Calculated properties

With MACE-MPA-0 (machine-learned potential), we obtain for Ca3SO6 (R-3) (remark: without LO-TO splitting) a highest Γ-point phonon frequency of 702 cm⁻¹.
Calculations on SrAlBi2 (P4/mmm) with PET-OMAD-S (machine-learned potential) (remark: without LO-TO splitting) yield a highest Γ-point phonon frequency of 156 cm⁻¹.
Calculations on Pd6Si (P4/mmm) with PET-OMat-S (machine-learned potential) (remark: without LO-TO splitting) yield a highest Γ-point phonon frequency of 348 cm⁻¹.
Calculations on PtCuGaCd (F-43m) with GGA-PBEsol (remark: without LO-TO splitting) yield a highest Γ-point phonon frequency of 171 cm⁻¹.